{"compound": "gas-phase dissociative electron attachment e⁻ + allyl → CH2CHCH⁻ + H", "system": "parent molecule: allyl radical", "method": "B2GP-PLYP-D3(BJ)//ωB97X-D3(BJ)", "remark": "not checked against measurements", "thermochemical reaction threshold ΔE(0 K) [eV]": 3.83}
{"compound": "Pd(O2CH)(g) + e⁻ → Pd(g) + O2CH⁻(g)", "method": "ωB97M-V//ωB97X-D3(BJ)", "remark": "not checked against measurements", "thermochemical reaction threshold ΔE(0 K) [eV]": -0.61}